Calculated properties

MgScNiCu [No. 216], Ni_Mg×, 32-atom supercell, elemental reference states
functional: DFT (PBEsol)
formation energy: 0.45 eV

ordered SnS1.5Te0.5 [No. 156], V_S× (site 4 of 6), 48-atom supercell, elemental reference states
functional: r2SCAN+D3(BJ)
formation energy: 2.05 eV